{"compound": "double perovskite La2FeIrO6", "method": "r²SCAN+U", "net spin moment [μB/atom]": 0.00}